Rb$_2$Ni$_2$PtS$_4$ (Fmmm, No. 69) by r²SCAN -> electron effective mass 1.70 electron masses
Bi$_2$ZnCrO$_6$ (Cm, No. 8) by r2SCAN+U -> electron effective mass 7.40 electron masses
RbCaYCl$_6$ (P$\bar{3}$1c, No. 163) by r2SCAN+rVV10 -> electron effective mass 7.20 electron masses
Sr$_5$Ta$_4$O$_{15}$ (P$\bar{3}$c1, No. 165) by r²SCAN -> electron effective mass 1.40 electron masses
BiCrO$_3$ (P2$_1$/c, No. 14) by r2SCAN+U -> electron effective mass 1.40 electron masses
Y$_3$CuO$_6$ (P$\bar{1}$, No. 2) by r²SCAN -> electron effective mass 2.30 electron masses
beta-CsBiS$_2$ (P2$_1$/c, No. 14) by r2SCAN+rVV10 -> electron effective mass 0.56 electron masses
FrLiPo (P4/nmm, No. 129) by r2SCAN+rVV10 -> electron effective mass 0.17 electron masses